First-principles data

PET-OMat-S+D3(BJ) (machine-learned potential) predicts that MgAu2SiTe4 in I-42m, #121 has a formation energy of -0.14 eV atom⁻¹.

rVV10 predicts that intermetallic NiCuAl in Imma, #74 (at 3 GPa) has an average volume per atom of 12.6 Å³/atom.

DFT (r2SCAN) gives strontium indium tin oxide (SrIn2SnO6) in R-3, #148 (+1% biaxial strain in the (0001) plane, other dimensions held) an E(ε) − E(0) of 2.772 meV/atom and an average of the two in-plane principal stresses (tension taken as positive) of 3.164 GPa.

PBEsol+SOC gives FeCN2 in P63/mmc (remark: not the ground state) a net spin moment of 0.98 μB per atom.

DFT (PBEsol) gives iron telluride (FeTe) in P63/mmc, #194 a net spin moment of 0.78 μB per atom.

DFT (r2SCAN) gives BaCaAg4Ge2S8 in P222 a CBM effective mass of 0.27 m0.

DFT (r2SCAN) gives lithium aluminum tantalum oxide (LiAl2TaO6) in R-3, #148 a CBM effective mass of 1.71 m0.

rVV10 gives cadmium tin oxide (CdSn3O4) in I4mm, #107 (at 8 GPa) an average volume per atom of 15.5 Å³/atom.